Li$_4$Sc$_3$Zr$_7$Ir$_8$Cu$_3$Sn$_6$Sb$_4$ (Pm); r²SCAN; bulk modulus B$_0$: 139 GPa
Na$_2$Ba$_9$Sn$_3$O$_4$ (Cmmm); r²SCAN+rVV10; bulk modulus B$_0$: 39 GPa
D022 VPt3 (I4/mmm); r²SCAN; bulk modulus B$_0$: 256 GPa
pyrochlore cadmium niobate; r²SCAN; bulk modulus B$_0$: 165 GPa
RbScTe$_2$ (R$\bar{3}$m); r²SCAN+rVV10; bulk modulus B$_0$: 34 GPa
Ta2O5 (C2/m); r²SCAN; bulk modulus B$_0$: 123 GPa
HfCu$_4$Si$_2$ (P4$_2$/mnm); r²SCAN; bulk modulus B$_0$: 162 GPa
La$_2$Lu$_3$YMoSb$_2$ (Pmm2); r²SCAN; bulk modulus B$_0$: 58 GPa
D019 MoRh$_3$ (P6$_3$/mmc); r²SCAN; bulk modulus B$_0$: 297 GPa
TbFeSi (P4/nmm); r²SCAN; bulk modulus B$_0$: 93 GPa
MgZnAl$_2$O$_5$ (P3m1); r²SCAN; bulk modulus B$_0$: 189 GPa
Mg$_5$Zn$_2$AlSbTe$_7$ (Pmm2); r²SCAN+rVV10; bulk modulus B$_0$: 43 GPa
Sr$_7$Ga$_2$Te$_8$ (R$\bar{3}$m); r²SCAN; bulk modulus B$_0$: 29 GPa
Ni7Ga4Si3 (R3); r²SCAN; bulk modulus B$_0$: 181 GPa
TiSi (Cmcm); r²SCAN; bulk modulus B$_0$: 154 GPa
SbP4 (P2/m); r²SCAN+rVV10; bulk modulus B$_0$: 36 GPa
Hg$_4$CdTe$_5$ (P2$_1$); r²SCAN+rVV10; bulk modulus B$_0$: 18 GPa
Mg$_6$GeSe$_8$ (Fm$\bar{3}$m); r²SCAN+rVV10; bulk modulus B$_0$: 59 GPa
MgInSi2Te6 (R3); r²SCAN+rVV10; bulk modulus B$_0$: 25 GPa
Co$_3$Ge$_2$O$_5$Cl$_4$ (Cm); r²SCAN+U+rVV10; bulk modulus B$_0$: 52 GPa
Cu$_2$SnTe$_3$ (Imm2); r²SCAN+rVV10; bulk modulus B$_0$: 55 GPa
Ti$_2$Fe$_4$BeAl (P4/mmm); r²SCAN; bulk modulus B$_0$: 109 GPa
(NH$_4$)$_2$Cd(NH$_3$)$_2$(C$_2$O$_4$)Cl$_2$ (P$\bar{1}$); r²SCAN+rVV10; bulk modulus B$_0$: 28 GPa
Ta$_6$Au$_7$C$_4$ (R3m); r²SCAN; bulk modulus B$_0$: 208 GPa
Nb3Mo3Tc (Pnma); r²SCAN; bulk modulus B$_0$: 240 GPa
Mo4RuPd3 (P4mm); GGA-PBEsol; bulk modulus B$_0$: 251 GPa
Be2TiN2 (P63/mmc); r²SCAN; bulk modulus B$_0$: 249 GPa
Hf$_{12}$InPbGe$_4$C$_6$ (P$\bar{6}$); r²SCAN; bulk modulus B$_0$: 155 GPa
Pt$_8$AlSnGe$_6$ (Pm); r²SCAN; bulk modulus B$_0$: 158 GPa
LaGe$_3$ (Cmcm); r²SCAN; bulk modulus B$_0$: 71 GPa
BaCaSi$_2$N$_4$ (P2$_1$/c); r²SCAN+rVV10; bulk modulus B$_0$: 115 GPa
HgZn$_2$BeTe$_4$ (P$\bar{4}$2m); r²SCAN; bulk modulus B$_0$: 49 GPa